| Formula | Space group | Case | Method | Remark | Result |
|---|---|---|---|---|---|
| initial complex of HfHCl3 with AlH3 on the gas-phase ligand-exchange pathway to HfH2Cl2 + AlH2Cl | - | singlet spin state | r2SCAN-D4//ωB97X-D3(BJ) | not checked against measurements | ΔH(298 K) relative to separated reactants -161.6 kJ mol⁻¹ |
| tetragonal MoSi2 (molybdenum disilicide) | No. 139 | Si_Mo-V_Mo pair | DFT (r2SCAN) | not checked against measurements; a lower path may exist | migration volume along c 13.0 Å3; Vineyard attempt frequency along c 220 THz; modulus of the saddle-point imaginary phonon frequency for c-axis migration 4.8 THz |
| amorphous Si2N2O surface with 1.7 NH2/nm², 3.4 OH/nm² and 3.4 NH/nm² | - | etch step (*NH)2(*O)SiF + HF(g) → (*NH)(*O)SiF2 + *NH2 (HF breaking the Si-N back bond), initial-state bond distances at the Si site: 1.59 Å to F, 1.64 Å to O, 1.69 and 1.71 Å to N, with the 1.71 Å bond breaking, surface cell of 1.18 nm² | rev-vdW-DF2//r2SCAN+rVV10 | r2SCAN+rVV10 missed its lab check on barriers; a higher saddle may lie on the way; its edge-sharing tetrahedra may be unusually reactive; one patch of a glass that a learned potential made; one site of one small amorphous model; the surface is metastable, as it has a lower form | reaction barrier measured from the adsorbed initial state 1.20 eV |
| organosilicate glass (SiCOH) with 25% of its bridges as Si-CH2-Si (Si32C16O48H32 model) | - | reaction Si-C + H2S → Si-SH + H-C of one molecule with one Si-C bond, molecule alongside one representative 1.84 Å linkage but not yet reacted, for attack on Si (linked to 3 O, 1 C) with C leaving (linked to 2 H, 2 Si, at 110°/110°/110° to the bond) | r2SCAN+rVV10 | the glass is a bond-switching model | attacked-Si Bader charge 3.15 e; partial charge (Bader) on the leaving C -1.41 e; QTAIM charge of the molecule's S atom 0.04 e; net Bader charge on the transferring H 0.00 e |
| reaction 7 AlH3(N(CH3)3)(g) + 4 Ti(CH3)Cl3(g) → Al3Ti(s) + 3 TiCl4(g) + 4 AlH2(CH3)(g) + 7 N(CH3)3(g) + 13/2 H2(g) | - | - | ωB97M(2) with measured sublimation enthalpies and rev-vdW-DF2's formation energy of the solid | the same calculation in ωB97M-V missed its lab check | heat of reaction at 298 K (ΔH) 2.49 eV |
| amorphous Ga-Zn oxide (Ga:Zn = 2:1) | - | O atom (bonded to 3 Ga; 3.50 Å from the defect) at interstitial H (charge -1; as a hydroxyl; nearest metals Ga at 2.4 Å, Ga at 2.5 Å, Ga at 2.6 Å, Ga at 2.8 Å and Zn at 3.0 Å) | DFT (r2SCAN) | not checked against measurements; a learned potential made the glass; metals trap two of the electrons; includes a lasting rearrangement of the glass; without the cell's charged background, about 0.2 eV higher per unit of positive charge; with the core hole its sign may differ | initial-state oxygen 1s core-electron binding energy minus its mean value in the film without defects 0.28 eV; O 1s BE shift (initial state only, same atom, defective minus pristine) -0.53 eV |
| HCOOH* dissociation to CHOH* and O* on Ir(211) with 1.6 preadsorbed methylcyclopentadienyl groups per nm² | - | in-plane cell area 1.82 nm² | rev-vdW-DF2 | this method missed its lab check on clean surfaces' barriers; the clean surface's cell may differ in width | transition-state energy relative to that on the clean surface, both referenced to the gas phase -0.06 eV |
| hydroxylated anatase TiO2 (001) facet with 4.7 singly coordinated OH groups per nm² | - | surface O atom (bonded to H and Ti, and to Mo of the adsorbate; donating an H bond to O; 0.1 Å above the adsorbate-free surface's top heavy atom) beside intact adsorbed MoOCl4, areal coverage of 0.78 per square nanometer | r2SCAN+rVV10 | the real surface's full reconstruction is left out | r(O-H) 1.01 Å; r(O-Ti) 1.85 Å; O–Mo(ads) bond length 2.35 Å; donated H-bond length (H···O) 1.55 Å |
| homogeneous gas-phase protolytic reaction between SiH2I2 and HN(CH3)2 producing SiHI2N(CH3)2 and H2 | - | - | r2SCAN-D4//ωB97X-D3(BJ) | the same calculation in ωB97M-V missed its lab check on activation energies | activation enthalpy at 298 K relative to the separated reactants on the singlet surface 98.0 kJ mol⁻¹ |
| the aqueous cleavage of the Zr-O bond of Zr(OH)3-OZr(OH)3 (a cluster model of ZrO2) by acetic acid | - | 3 further explicit waters, etchant at 1 mol/L, a path on which the metal first binds the new group | PBE0-D3(BJ)/SMD//B3LYP-D4 | this method missed its lab check; the metal has fewer neighbors than in many solids, so may react far more easily than its film; the metal may hold too few waters; ωB97M-V's barriers on metals are below measured ones; forms with a further bridge, which can be much lower, were left out | Gibbs free energy barrier at 25 °C (largest rise from the reactants or any preceding minimum) 42.5 kJ mol⁻¹; log10 of the Eyring rate constant per bond (s⁻¹) at 25 °C and 1 M etchant 5.3 |
| a-InGaZnO (In:Ga:Zn = 10:1:1) | - | In atom (with a share of the trapped electrons; neighbours O at 2.14, 2.14, 2.17 and 2.20 Å; nearest metal Ga at 2.76 Å; 1.41 Å from the defect) at an O vacancy (charge 0; the missing O was bonded to 2 In, 1 Ga and 1 Zn; nearest metals In at 1.4 Å, Ga at 1.7 Å, In at 2.5 Å, Zn at 2.6 Å and In at 3.5 Å) | HSE06 on r2SCAN geometries | such values missed their lab check, which had only other elements; a learned potential made the glass; the sign means little, as η is near 1 | nuclear quadrupole interaction constant C_Q(¹¹⁵In) -66 MHz; electric field gradient asymmetry parameter 0.78 |
| cubic gallium arsenide | - | H at an interstitial site adjacent to a Ga-on-As antisite, charge 0, spin 1/2, about Cs symmetry, nucleus: Ga with 4 As at 2.45 to 2.47 Å, 6.22 Å from the atom with the most spin, mean of 2 alike | PBEsol on HSE06 geometries | - | Voronoi atomic spin population ρ 0.017 electrons |
| C interstitial near the nitrided SiO2–4H-SiC(11-20) interface | - | 0.9 Å into 4H-SiC from interface 2, bonded to 1 C + 2 Si at charge +2 and to 4 Si at charge -2 | hybrid DFT (HSE06) | one site in one model; the defect moves or rebonds away from this site; its depth differs with its charge; this method missed its lab check | effective U for charge state +1 1.42 eV |
| gallium vacancy near the interface of Al2O3 with the (0001) surface of GaN | - | d = 0.8 Å into GaN, interface 1: Ga-polar GaN(0001)/Al2O3 | HISS | one site in one model; a metastable level in HSE06; the defect moves or rebonds away from this site; includes a wider rearrangement of the stack; a broken-symmetry spin state; the same calculation in HSE06 missed its lab check | thermodynamic charge-state transition energy (+1/0) from the valence band top of GaN 2.08 eV |
| ZnF2 (110) with one ZnF2 unit added | - | ligand transfer F* + TiCl4 → Cl* + TiFCl3, which hands Cl to the added Zn atom (originally bonded to 5 F), surface area of 1.65 nm² per cell | HSE06-D3(BJ)//r2SCAN+rVV10 | not checked against measurements | initial-state adsorption energy E_ads (negative values indicate binding) -1.74 eV; reaction energy before product desorption, relative to the separated reactants -1.37 eV; reaction energy from the separated reactants to the separated products, in the surface's lowest form found -0.67 eV |
| amorphous In-Zn oxide (In:Zn = 2:1) | - | In atom (bonded to 5 O; 3.74 Å from the defect) at interstitial H (charge -1; as H on metal; nearest metals Zn at 1.9 Å, In at 2.0 Å, Zn at 2.1 Å, Zn at 2.8 Å and In at 3.3 Å) | DFT (r2SCAN) | not checked against measurements; a learned potential made the glass; usually not the lowest form at this charge; without the cell's charged background, about 0.2 eV higher per unit of positive charge; with the core hole its sign may differ | initial-state indium 1s core-electron binding energy minus its mean value in the film without defects 0.15 eV; In 1s BE shift (initial state only, same atom, defective minus pristine) -0.09 eV |
| AlN(0001), with OH on three in four of the top Al atoms and H2O on the rest | - | Si atom (bonded to 2 H and 2 Cl, and to O of the surface) of intact adsorbed SiH2Cl2, coverage 1.00 per nm² | PBEsol ΔSCF on r2SCAN+rVV10 geometries | not checked against measurements; the slab has an unscreened polarization field; the surface is metastable, as it has a lower form; at best metastable, as a reacted form is lower; a bond of the surface opens | ΔBE(Si 2p3/2) vs. Si bonded to 2 H and 2 Cl in SiH2Cl2(g) -2.49 eV |
| amorphous InZnO_x (In/Zn = 1/1) | - | O atom (bonded to 1 In and 3 Zn at 1.93 to 2.15 Å), melt-quench model no. 6, without defects | LAK on r2SCAN geometries | such values missed their lab check; a learned potential made the glass | ¹⁷O NMR quadrupolar coupling parameter C_Q 1.62 MHz |
| the gas-phase ligand exchange Co(Me-amd)2 + Al(CH3)3 → Co(Me-amd)(CH3) + Al(Me-amd)(CH3)2 | - | Me-amd: N,N'-dimethylacetamidinate | ωB97M-V//ωB97X-D3(BJ) | - | κ_Eckart (highest TS, 100 °C) 1; κ_Eckart (highest TS, 200 °C) 1; κ_Eckart (highest TS, 300 °C) 1; κ_Eckart (highest TS, 400 °C) 1 |
| wurtzite gallium nitride | - | Sc dopant on a Ga site adjacent to a Cd dopant on a Ga site, charge 0, spin 1/2, about Cs symmetry, nucleus: Sc with 4 N at 2.04 to 2.07 Å, part of the defect, 5.2 Å from the atom with the most spin | PBEsol on HSE06 geometries | transition-metal guests' couplings missed their lab check | isotropic ⁴⁵Sc hyperfine coupling constant A_iso 4.90 MHz; axial ⁴⁵Sc HFC parameter b (A_∥ = A_iso + 2b) 1.67 MHz |
| a 4-atom Co cluster on bare hexagonal La2O3(0001) | - | lowest form found, unreacted with the surface | r2SCAN+rVV10 | this method missed its lab check; the reference is hcp Co, though this method puts fcc lower | formation energy per atom relative to the bulk metal 1.92 eV |
| amorphous In-Ga-Zn oxide (In:Ga:Zn = 2:1:3) | - | O atom (neighbours In at 2.05 Å (which has 5 O), Zn at 2.16 Å (5 O), In at 2.28 Å (6 O), In at 2.29 Å (6 O)), defect-free, quenched sample 6, 1 eV broadening, energy scale calibrated to ZnO's measured peak | LAK with a full core hole on r2SCAN geometries | such values missed their lab check; a learned potential made the glass | O K-edge XANES onset energy at σ = 0.25 Mb 531.07 eV; intensity-weighted mean energy of the O K-edge absorption (528–548 eV) 538.05 eV; E_peak (O K-edge XAS, peak 1 of 2) 532.9 eV; photon energy of O K-edge absorption peak 2 of 2 539.9 eV |
| amorphous In-Ga oxide (In:Ga = 1:1) | - | O atom (bonded to 2 In and 1 Ga; 3.95 Å from the defect) at interstitial H (charge +1; as a hydroxyl; nearest metals Ga at 2.4 Å, In at 2.6 Å, In at 2.6 Å, In at 2.7 Å and In at 2.9 Å) | HSE06 on r2SCAN geometries | such values missed their lab check; a learned potential made the glass; the sign means little, as η is near 1 | ¹⁷O NMR quadrupolar coupling parameter C_Q 2.69 MHz |
| one C atom on suspended monolayer hexagonal BN with a hexavacancy of one ring | - | - | r2SCAN+rVV10 | r2SCAN+rVV10 missed the one such barrier measured; the atom falls into the opening, which then holds it; leaving the opening costs more | barrier to cross the sheet from the site where it first adsorbs 0.00 eV |
| Ga dangling bond (backed by three N) with added NH2 near the interface of Al2O3 on Al0.25Ga0.75N(0001) | - | d = 0.8 Å into Al0.25Ga0.75N, interface 1: Ga-polar Al0.25Ga0.75N(0001)/Al2O3 | DFT (r2SCAN) | one site in one model; a metastable level in HSE06; the glass itself may hold the carrier; a lower structure may be missing; the passivant also bonds to other atoms; its depth differs with its charge; the same calculation in HSE06 missed its lab check | thermodynamic charge-state transition energy (+1/0) from the valence band top of Al0.25Ga0.75N 0.24 eV |
| diffusion of the Si self-interstitial along the coincidence interface of tetragonal MoSi2(110) with bcc Ta(110) | - | 3:7 surface unit cells, twist angle 24.7°, in-plane strain in Ta of 1.4% and -3.1% | DFT (r2SCAN) | this method missed its lab check; an idealized interface | segregation energy of the defect from the MoSi2 lattice interior (negative = trapped at the boundary) -3.20 eV |
| thermal ALD of TiSi2 on Si/Ti-terminated C54-TiSi2(131) (axes a < b < c) from Ti(N(CH3)2)3Cp, then SiHCl3, then H2 | - | doses: 10 Pa for 2 s then 100 Pa for 10 s then 100 Pa for 10 s, with 5 s purges | a mean-field microkinetic model on optB88-vdW//rev-vdW-DF2 (worse than guessing on published processes) | this model missed its lab check; the precursor already loosens a ligand as it lands; the model has no sink for the precursor's carbon, so any that stays limits growth; some by-products' volatility is assumed; saturation is unsure, as dense layers rebuild the surface; etching, with solid TiN favoured; that may be false, as this functional puts deposition too far uphill; etching may be this functional's error | net Si GPC at 300 °C -0.39 atoms/nm²; net Ti GPC at 300 °C -0.19 atoms/nm² |
| Ge(100)-(2×1), with one F on each dimer atom | - | etch step (*Ge)GeF3 + H2O(g) → *GeH + GeF3(OH)(g) (H2O breaking the last Ge-Ge back bond; once the site has reacted with 2 F2), 1.28 nm² cell | r2SCAN+rVV10 | may include the relief of strain in an etched pit; other bonds change too | outward dipole difference per cell, μ_final − μ_initial, between the surfaces after and before the step, with any gaseous product desorbed 0.15 e Å |
| aqueous cleavage of the Ge-Ge bond of Ge(OGeH3)(GeH3)2-GeH3 (a cluster model of germanium under its native oxide) by water | - | neat H₂O, associative path, 3 added explicit H₂O | ωB97M-V/SMD//B3LYP-D4 | this method missed its lab check | ΔE_el(separated reactants → reactant complex) -38.9 kJ mol⁻¹; E_el(TS1) − E_el(separated reactants) for Ge–O bond formation with H transfer 85.5 kJ mol⁻¹; ΔE_el (separated reactants → INT1 adduct) 83.1 kJ mol⁻¹; electronic energy of the second transition state (Ge–Ge bond breaking) with respect to the isolated reactants 90.3 kJ mol⁻¹; E_el(INT2, bond cleaved, new group on the center) − E_el(separated reactants) 86.0 kJ mol⁻¹; ΔE(TS3, H transfer) relative to isolated reactants 93.5 kJ mol⁻¹ |
| α-alumina | No. 167 | O self-interstitial adjacent to an Y dopant on an Al site, charge -1, spin 1/2, about C1 symmetry, nucleus: O with 4 Al at 1.85 to 1.98 Å, 2.23 Å from the atom with the most spin | DD-PBE0 on HSE06 geometries | this charge is never the stable one | a_iso(¹⁷O) -22.3 MHz; electron–nuclear dipolar coupling constant T for ¹⁷O (A∥ = A_iso + 2T) -5.84 MHz; ¹⁷O nuclear quadrupole coupling e²Qq/h 2.16 MHz; Voronoi atomic spin population ρ 0.031 electrons |
| HfZrO4 (HZO) | No. 7 | Y dopant on a Hf site adjacent to a La dopant on a Zr site, polar orthorhombic phase, Hf and Zr in alternate (001) planes, charge -1, spin 1/2, about C1 symmetry, nucleus: Zr with 7 O at 2.03 to 2.31 Å, 2.13 Å from the atom with the most spin | hybrid DFT (HSE06) | this charge is never the stable one; the isotropic part lacks core polarization | anisotropic component (A∥ − A_iso)/2 of the ⁹¹Zr hyperfine tensor -0.98 MHz |
| a-InGaZnO4 cooled at a rate of 3 × 10¹² K/s | - | In atom (bonded to 6 O; 3.48 Å from the defect) at an O vacancy with one H 3.6 Å away (charge -1; as H on metal; the missing O was bonded to 2 In and 1 Zn; the metals nearest to the vacant site are Zn at 1.4 Å, Ga at 1.5 Å, In at 2.4 Å, Zn at 2.9 Å and Zn at 3.5 Å) | DFT (r2SCAN) | such values missed their lab check, which had only other elements; a learned potential made the glass; metals trap two of the electrons, and in HSE06 such forms are almost never as stable as charge +1 | nuclear quadrupole interaction constant C_Q(¹¹⁵In) -127 MHz; electric field gradient asymmetry parameter 0.52 |